DFT results

## Si36N22C28H54 model of a-SiCN:H at 39 at% H, reaction Si-C + HCl → Si-Cl + H-C of one molecule with one Si-C bond, at one 1.85 Å bond picked as typical, with the attacked Si bonded to 1 H, 1 N and 2 C, and the leaving C to 1 H and 3 Si at angles of 106°, 110° and 116° to the bond
r2SCAN+rVV10 results
remark: this method missed its lab check on reaction energies; the glass is a bond-switching model
free energy of reaction (each gas at 1 bar, 25 °C): 1.46 eV
free energy of reaction (each gas at 1 bar, 400 °C): 2.04 eV
free energy of reaction (each gas at 1 bar, 900 °C): 2.79 eV

## InGaZnO4 (P2/m), Li on Zn's site next to N on O's site, Ga and Zn ordered in rows, charge +3, spin 1/2, on the O site with 2 Ga and 2 Zn at a mean 1.99 Å, about C1 symmetry, nucleus: In with 6 O at 2.08 to 2.24 Å, 3.05 Å from the atom with the most spin
HSE results
remark: the isotropic part lacks core polarization
principal ¹¹⁵In hyperfine value (smallest in size): 33.5 MHz
principal ¹¹⁵In hyperfine value (middle in size): 34.1 MHz
principal ¹¹⁵In hyperfine value (largest in size): 45.5 MHz

## amorphous HfO2 film on amorphous Al2O3, Hf atom (bonded to 6 O at 1.93 to 2.79 Å; 2.5 Å from the defect's centre; 1.1 Å into the amorphous HfO2 from the interface) at an O vacancy (charge +2; 1.0 Å into the amorphous Al2O3 from the interface) in a stack
HSE06 ΔSCF results
remark: atoms' shifts narrowly missed their lab check; one small model of the interface; includes a wider rearrangement of the stack; the frozen core made Hf's shifts 21% too large in test molecules
core-level Hf 4f binding-energy shift (relative to the mean line inside the amorphous HfO2 without the defect): 0.45 eV

## V_O at the 180° (010) DW in polar o-phase Hf0.5Zr0.5O2 (Pca2_1), with the tetragonal pattern reversed and the polar layers in register, which is locally Pbca, cations ordered in planes that alternate along c, charge +1, defect at (0.25, 0.25, 0.25) of the non-polar parent's cell, 4-fold O site, one defect per 53 Å² of wall, wall moving with oxygen crossing the cation plane
r2SCAN+rVV10 results
remark: not checked against measurements; uncorrected for its images' field, which can attract the wall
barrier for the wall to step through the defect (easier direction): 0.937 eV
barrier for the wall to step through the defect (harder direction): 0.964 eV
highest overall climb for the wall to pass the defect (easier direction): 0.982 eV
highest overall climb for the wall to pass the defect (harder direction): 0.987 eV

## an adlayer of C2H4 on Rh(211), 1.07 nm² cell
RPBE//rev-vdW-DF2 results
remark: a forced packing, past saturation
mean adsorption energy per adsorbate (negative if bound) (7.5 per nm²): 0.22 eV

## wurtzite AlN alloyed with Mg and V at 4.17% and 2.08% of the cation sites, respectively, stress-free, one quasi-random Al45Mg2VN48 cell
r²SCAN results
remark: not checked against measurements
lattice constant a: 3.120 Å
lattice constant c: 4.987 Å

## gas-phase reaction HfCl3(NiPr2) → HfCl3 + NiPr2
PBE0-D3(BJ) results
Hf-N distance to the leaving ligand in the reactant: 1.965 Å
total Wiberg-Mayer bond order to the leaving ligand: 1.13
relaxed force constant of the bond that breaks: 387 N/m
Bader charge on the leaving ligand in the reactant: -0.46 e
electronic dissociation energy to unrelaxed fragments: 447 kJ/mol

## wurtzite AlN (P63mc), Cr on Al's site, charge +1, 2 unpaired electrons, no free-carrier scattering, averaged over directions
r2SCAN + T-matrix and Boltzmann transport results
remark: this method missed its lab check on dopants that give free carriers; the defect's scattering is probably a little low; leaves out scattering by the defect's spin or reorientation
threshold defect concentration (lowering the lattice thermal conductivity at 300 K by 10%): 1.2e+19 cm⁻³
threshold defect concentration (lowering the lattice thermal conductivity at 300 K by 50%): 1.9e+20 cm⁻³